DFT results

## dissociation of adsorbed HF into F* and H* on Mo(110) at a F precoverage of 7.1 nm⁻², A = 1.12 nm²
harmonic transition-state theory on RPBE//rev-vdW-DF2 results
remark: the layer rearranges into a higher form than its reference, and a lower one may exist
base-10 logarithm of the per-site reverse rate constant in s⁻¹ at 300 °C and unit coverages: 0.2

## surface reaction Si2H6_ads → SiH3SiH2_ads + H_ads on Ru(0001) with 11.8 × 10¹⁴ cm⁻² of preadsorbed Si, A = 1.02 nm²
harmonic transition-state theory on RPBE//rev-vdW-DF2 results
remark: the surface itself rearranges; the layer rearranges into a lower form than its reference; the layer has a lower arrangement that the search missed
base-10 logarithm of the per-site reverse rate constant in s⁻¹ at 300 °C and unit coverages: -1.7

## the reaction NH* + O* → OH* + N* on Sc/Si-terminated ScSi(010) (axes c < a < b)
harmonic transition-state theory on r²SCAN+rVV10//rev-vdW-DF2 results
remark: the same calculation in rev-vdW-DF2 missed its lab check on barriers; a lower minimum than the products' lies just after the saddle
base-10 logarithm of the per-site reverse rate constant in s⁻¹ at 300 °C and unit coverages: 13.1

## the reaction Mo(HCl)(NH2)Cl* → Mo(NH2)Cl* + HCl* on Mo/N-terminated β-Mo2N(001)
harmonic transition-state theory on rev-vdW-DF2 results
remark: this method missed its lab check on barriers; the program warned about an electronic state; only an estimate, as no saddle converged
base-10 logarithm of the per-site reverse rate constant in s⁻¹ at 300 °C and unit coverages: 11.2

## reaction Ti(CH3C(CH3)O)* → Ti* + CH3C(CH3)O* on Si-terminated C49-TiSi2(021) (axes a < c < b)
harmonic transition-state theory on optB88-vdW//rev-vdW-DF2 results
remark: the same calculation in rev-vdW-DF2 missed its lab check on barriers; the surface itself rearranges; the saddle has no imaginary mode on a rigid slab
base-10 logarithm of the per-site reverse rate constant in s⁻¹ at 300 °C and unit coverages: 7.2

## bond scission of adsorbed AlHI that gives AlI* and H* on copper (111)
harmonic transition-state theory on rev-vdW-DF2 results
remark: this method missed its lab check on barriers
base-10 logarithm of the per-site reverse rate constant in s⁻¹ at 300 °C and unit coverages: 10.8

## reaction Si2* → 2 Si* on Ni-terminated δ-Ni2Si(100) (axes b < a < c)
harmonic transition-state theory on RPBE//rev-vdW-DF2 results
remark: the surface itself rearranges; the saddle has no imaginary mode on a rigid slab
base-10 logarithm of the per-site reverse rate constant in s⁻¹ at 300 °C and unit coverages: 8.5

## reaction Al(C2H5)2(hfac)* → Al(C2H5)2* + hfac* on Al-terminated θ-CuAl2(001), hfac: hexafluoroacetylacetonate
harmonic transition-state theory on RPBE//rev-vdW-DF2 results
remark: the surface itself rearranges; the barrier may be too low, as DFT didn't follow the whole path; DFT didn't follow the whole path
base-10 logarithm of the per-site reverse rate constant in s⁻¹ at 300 °C and unit coverages: 6.1

## elementary step COH* → OH* + C* on Al3Ta(110) with Al termination
harmonic transition-state theory on RPBE//rev-vdW-DF2 results
remark: a lower minimum than the products' lies just after the saddle
base-10 logarithm of the per-site reverse rate constant in s⁻¹ at 300 °C and unit coverages: -1.9

## the reaction RhO(EtCp)* → Rh(EtCp)* + O* on Rh(211)
harmonic transition-state theory on RPBE//rev-vdW-DF2 results
remark: the barrier may be far too high, as the path may not begin at the reactant's lowest pose
base-10 logarithm of the per-site reverse rate constant in s⁻¹ at 300 °C and unit coverages: 6.3

## the reaction COOH* → CO* + OH* on Si-terminated hexagonal MoSi2(10-11)
harmonic transition-state theory on optB88-vdW//rev-vdW-DF2 results
remark: the same calculation in rev-vdW-DF2 missed its lab check on barriers
base-10 logarithm of the per-site reverse rate constant in s⁻¹ at 300 °C and unit coverages: -4.8

## the reaction SiH3* → SiH2* + H* on Ni/Si-terminated NiSi(010) (axes b < a < c)
harmonic transition-state theory on r²SCAN+rVV10//rev-vdW-DF2 results
remark: the same calculation in rev-vdW-DF2 missed its lab check on barriers
base-10 logarithm of the per-site reverse rate constant in s⁻¹ at 300 °C and unit coverages: 1.6

## SiI3CH3* → CH3* + SiI3* over the Si-terminated (011) facet of PtSi (b < a < c)
harmonic transition-state theory on r²SCAN+rVV10//rev-vdW-DF2 results
remark: the same calculation in rev-vdW-DF2 missed its lab check on barriers; a pose with a barely broken bond is lower; only an estimate, as no saddle converged; further bonds break past the saddle
base-10 logarithm of the per-site reverse rate constant in s⁻¹ at 300 °C and unit coverages: -15.2

## reaction Al(C2H5)2* + RhCl3* → Al(C2H5)2Cl* + RhCl2* on the Al/Rh-terminated RhAl(110) surface
harmonic transition-state theory on optB88-vdW//rev-vdW-DF2 results
remark: the same calculation in rev-vdW-DF2 missed its lab check on barriers; no saddle, as the path falls straight to the products
base-10 logarithm of the per-site reverse rate constant in s⁻¹ at 300 °C and unit coverages: 4.7

## formation of cyclo[CH2CH2CHCHCH]* and H* from cyclo[CH2CH2CH2CHCH]* on the Al3Sc(111) facet with Al/Sc termination
harmonic transition-state theory on RPBE//rev-vdW-DF2 results
base-10 logarithm of the per-site reverse rate constant in s⁻¹ at 300 °C and unit coverages: 8.1
reactive sticking coefficient at 300 °C (log10): -11.7

## reaction Hf(N(CH3)2)3(NH2)* → Hf(N(CH3)2)3* + NH2* on Hf/N-terminated HfN(100)
harmonic transition-state theory on r²SCAN+rVV10//rev-vdW-DF2 results
remark: the same calculation in rev-vdW-DF2 missed its lab check on barriers; the program warned about an electronic state
base-10 logarithm of the per-site reverse rate constant in s⁻¹ at 300 °C and unit coverages: 9.5

## surface dissociation step AlHI* + * → AlH* + I* on Al/Ir-terminated IrAl(110)
harmonic transition-state theory on rev-vdW-DF2 results
remark: this method missed its lab check on barriers; the barrier may be far too high, as the path may not begin at the reactant's lowest pose; DFT didn't follow the whole path; the saddle is mainly another motion than the bond's breaking
base-10 logarithm of the per-site reverse rate constant in s⁻¹ at 300 °C and unit coverages: 7.2

## reaction Co(Me-amd)2* → Co(CH3NC(CH3)NCH2)(Me-amd)* + H* on Co(0001), Me-amd: N,N'-dimethylacetamidinate
harmonic transition-state theory on RPBE//rev-vdW-DF2 results
base-10 logarithm of the per-site reverse rate constant in s⁻¹ at 300 °C and unit coverages: 7.4
reactive sticking coefficient at 300 °C (log10): -21.0

## dissociative splitting of O2(ads) to 2 O(ads) over Si-terminated CoSi2 (111)
harmonic transition-state theory on RPBE//rev-vdW-DF2 results
remark: it probably has a faster way to split; no saddle, as the path falls straight to the products; a reactant or product has no intact minimum
base-10 logarithm of the per-site reverse rate constant in s⁻¹ at 300 °C and unit coverages: -13.2

## elementary step W(C2H4)F5* + * → WF5* + C2H4* on W(110)
harmonic transition-state theory on r²SCAN+rVV10//rev-vdW-DF2 results
remark: the same calculation in rev-vdW-DF2 missed its lab check on barriers; the saddle is mainly another motion than the bond's breaking
base-10 logarithm of the per-site reverse rate constant in s⁻¹ at 300 °C and unit coverages: -0.5

## Al(Me-amd)(C2H5)2* → Al(C2H5)2* + Me-amd* on Al/Ni-terminated NiAl(110), Me-amd: N,N'-dimethylacetamidinate
harmonic transition-state theory on RPBE//rev-vdW-DF2 results
base-10 logarithm of the per-site reverse rate constant in s⁻¹ at 300 °C and unit coverages: 5.3
reactive sticking coefficient at 300 °C (log10): -16.1

## H2* dissociation to 2 H* on the Ir(111) surface covered with 2.5 EtCp per nm², A = 1.61 nm²
harmonic transition-state theory on rev-vdW-DF2 results
remark: this method missed its lab check on clean surfaces' barriers; the saddle is mainly another motion than the bond's breaking
base-10 logarithm of the per-site reverse rate constant in s⁻¹ at 300 °C and unit coverages: 3.7
log10 of the reactive sticking coefficient at 300 °C, neglecting site blocking by the layer: -4.4

## elementary step CCCCC* → CCCC* + C* on CoSi(100) with mixed Co/Si termination
harmonic transition-state theory on optB88-vdW//rev-vdW-DF2 results
remark: the same calculation in rev-vdW-DF2 missed its lab check on barriers; the surface itself rearranges; the saddle has no imaginary mode on a rigid slab; the barrier may be too low, as DFT didn't follow the whole path
base-10 logarithm of the per-site reverse rate constant in s⁻¹ at 300 °C and unit coverages: 4.2

## elementary step *Si2H6 + *Cl → *SiH3SiH2 + *HCl on the Si-terminated RhSi(011) surface (MnP structure, b < a < c)
harmonic transition-state theory on rev-vdW-DF2 results
remark: this method missed its lab check on barriers; an adsorbate has partly split; further bonds break past the saddle
base-10 logarithm of the per-site reverse rate constant in s⁻¹ at 300 °C and unit coverages: 5.6

## the reaction SiBrI3* → SiI3* + Br* on Si-terminated tetragonal WSi2(112)
harmonic transition-state theory on RPBE//rev-vdW-DF2 results
remark: the barrier may be far too high, as the path may not begin at the reactant's lowest pose; the saddle is mainly another motion than the bond's breaking; further bonds break past the saddle
base-10 logarithm of the per-site reverse rate constant in s⁻¹ at 300 °C and unit coverages: 0.4
reactive sticking coefficient at 300 °C (log10): -5.3

## the reaction Al(CH3)2Cl* + TiI4* → Al(CH3)2ClI* + TiI3* on Al-terminated Al3Ti(110)
harmonic transition-state theory on optB88-vdW//rev-vdW-DF2 results
remark: the same calculation in rev-vdW-DF2 missed its lab check on barriers; close to its periodic image, so may depend on the cell's size; only an estimate, as no saddle converged
base-10 logarithm of the per-site reverse rate constant in s⁻¹ at 300 °C and unit coverages: 8.2

## NbCl* + * → Nb* + Cl* on Si-terminated NbSi2(10-12), with * a surface site
harmonic transition-state theory on r²SCAN+rVV10//rev-vdW-DF2 results
remark: the same calculation in rev-vdW-DF2 missed its lab check on barriers; the surface itself rearranges
base-10 logarithm of the per-site reverse rate constant in s⁻¹ at 300 °C and unit coverages: 6.8

## the reaction Al(CH3)3* + RuF5* → Al(CH3)3F* + RuF4* on Al-terminated RuAl(100)
harmonic transition-state theory on RPBE//rev-vdW-DF2 results
remark: DFT didn't follow the whole path
base-10 logarithm of the per-site reverse rate constant in s⁻¹ at 300 °C and unit coverages: -3.2

## cleavage of Al(C2H5)(CH3)* into Al(CH3)* and C2H5* on γ-TiAl(110) terminated by Al
harmonic transition-state theory on RPBE//rev-vdW-DF2 results
remark: no saddle, as the path falls straight to the products; a reactant or product has no intact minimum
base-10 logarithm of the per-site reverse rate constant in s⁻¹ at 300 °C and unit coverages: 9.5

## *Mo(PF3)5 → *Mo(PF3)4 + *PF3 on the Si-terminated (110) facet of Mo3Si
harmonic transition-state theory on RPBE//rev-vdW-DF2 results
base-10 logarithm of the per-site reverse rate constant in s⁻¹ at 300 °C and unit coverages: -5.0